First-principles data

crystal; space group; method; net magnetization [μ_B/atom]
MgMnPd14; P4/mmm; r2SCAN; 0.47
Ti2O3; Cm; r²SCAN+U; 0.00